Simulation summary

Formula; Space group; Theory; Mean electron mass [electron masses]
orthorhombic Sb2SSeI2; Pmc21; PBE+D3(BJ); 0.31